Calculated properties

When gaseous SeH(NEt2) (name: (diethylamido)hydridoselenium) is calculated with ωB97M-V//ωB97X-D3(BJ), the N 2p character of the vertically ionized orbital is 68 %, the H 1s character of the vertically ionized orbital is 21 %, the C 2p character of the vertically ionized orbital is 5 % and the RMS radius of the vertically ionized orbital is 1.5 Å.

We ran ωB97M-V//ωB97X-D3(BJ) on gaseous AlCl2(hmds) (name: (bis(trimethylsilyl)amido)dichloroaluminium) and found that its N 2p character of the vertically ionized orbital is 61 %, its C 2p character of the vertically ionized orbital is 25 %, its Cl 3p character of the vertically ionized orbital is 4 % and its RMS radius of the vertically ionized orbital is 2.0 Å.

We ran ωB97M-V//ωB97X-D3(BJ) on gaseous GeH3(hmds) (name: (bis(trimethylsilyl)amino)germane) and found that its N 2p character of the vertically ionized orbital is 63 %, its C 2p character of the vertically ionized orbital is 22 %, its H 1s character of the vertically ionized orbital is 9 % and its RMS radius of the vertically ionized orbital is 2.0 Å.

We ran ωB97M-V//ωB97X-D3(BJ) on gaseous Mn(OH)(Me-amd) (name: (N,N'-dimethylacetamidinato)(hydroxo)manganese) (remark: spin-contaminated) and found that its N 2p character of the vertically ionized orbital is 85 %, its H 1s character of the vertically ionized orbital is 10 % and its RMS radius of the vertically ionized orbital is 1.8 Å.